First-principles data

PET-OMAD-S (machine-learned potential) run on Zr5Ga3 intermetallic (space group I4/mcm, #140) (remark: without LO-TO splitting) finished: highest zone-center phonon frequency = 237 cm-1
PET-OMat-S (machine-learned potential) run on Ru4Ni3 intermetallic (space group C2/m, #12) (remark: without LO-TO splitting) finished: highest zone-center phonon frequency = 250 cm-1
PET-OMat-S (machine-learned potential) run on ordered Cd0.8Zn0.2S0.8Te0.2 (space group I-4m2, #119) (remark: without LO-TO splitting) finished: highest zone-center phonon frequency = 274 cm-1
PBEsol run on RhPtPd4 (space group C2/m) (remark: without LO-TO splitting) finished: highest zone-center phonon frequency = 226 cm-1
SevenNet-0 (machine-learned potential) run on cesium palladium sulfide Cs2PdS2 (space group Immm, #71) (remark: without LO-TO splitting) finished: highest zone-center phonon frequency = 282 cm-1
PET-OMat-S+D3(BJ) (machine-learned potential) run on Hg2ZnSeTe2 (space group Cm, #8) (remark: without LO-TO splitting) finished: highest zone-center phonon frequency = 208 cm-1
MACE-MPA-0 (machine-learned potential) run on rubidium chromium vanadium chloride RbCrVCl6 (space group P312, #149) (remark: without LO-TO splitting) finished: highest zone-center phonon frequency = 288 cm-1
PBEsol run on ScBi3O6 (space group P21/c) (remark: without LO-TO splitting) finished: highest zone-center phonon frequency = 548 cm-1
PET-MAD-S 1.6 (machine-learned potential) run on Ca8Mg2Rh intermetallic (space group C2/m, #12) (remark: without LO-TO splitting) finished: highest zone-center phonon frequency = 204 cm-1
PET-MAD-S 1.6 (machine-learned potential) run on cesium lithium zirconium fluoride CsLiZrF6 (space group P312, #149) (remark: without LO-TO splitting) finished: highest zone-center phonon frequency = 570 cm-1
PBEsol run on ScHfIr2 intermetallic (space group I4/mmm, #139) (remark: without LO-TO splitting) finished: highest zone-center phonon frequency = 272 cm-1
PBEsol run on lanthanum rhodium silicide LaRhSi2 (space group P2_1/m, #11) (remark: without LO-TO splitting) finished: highest zone-center phonon frequency = 410 cm-1
PET-MAD-S 1.6+D3(BJ) (machine-learned potential) run on ordered WS1.5Te0.5 (space group C2/m, #12) (remark: without LO-TO splitting) finished: highest zone-center phonon frequency = 409 cm-1
MACE-MPA-0 (machine-learned potential) run on Ca3InGa intermetallic (space group Cmcm, #63) (remark: without LO-TO splitting) finished: highest zone-center phonon frequency = 167 cm-1
PBEsol run on SbPS4 (antimony thiophosphate) (space group C222_1, #20) (remark: without LO-TO splitting) finished: highest zone-center phonon frequency = 601 cm-1
PBEsol run on CsCaSbBr6 (space group P312) (remark: without LO-TO splitting) finished: highest zone-center phonon frequency = 215 cm-1
PET-OMat-S (machine-learned potential) run on nickel bismuth telluride Ni3Bi2Te2 (space group C2/m, #12) (remark: without LO-TO splitting) finished: highest zone-center phonon frequency = 195 cm-1
PET-OMat-S (machine-learned potential) run on CoPtCu2 intermetallic (space group I4/mmm, #139) (remark: without LO-TO splitting) finished: highest zone-center phonon frequency = 235 cm-1
PBEsol run on CaSc4Ga5 intermetallic (space group P4/mmm, #123) (remark: without LO-TO splitting) finished: highest zone-center phonon frequency = 242 cm-1
PET-OMAD-S (machine-learned potential) run on GaAl2PAs2 (space group Immm, #71) (remark: without LO-TO splitting) finished: highest zone-center phonon frequency = 288 cm-1
PBEsol run on SrCo2GeP (space group I4mm, #107) (remark: without LO-TO splitting) finished: highest zone-center phonon frequency = 398 cm-1
PBEsol run on Ca2AuGa intermetallic (space group P4/mmm, #123) (remark: without LO-TO splitting) finished: highest zone-center phonon frequency = 198 cm-1
PET-OMat-S (machine-learned potential) run on BaSrCdPBi (space group Cmc2_1, #36) (remark: without LO-TO splitting) finished: highest zone-center phonon frequency = 230 cm-1
PET-OMat-S+D3(BJ) (machine-learned potential) run on ordered AlAs0.5Sb0.5 (space group P3m1, #156) (remark: without LO-TO splitting) finished: highest zone-center phonon frequency = 368 cm-1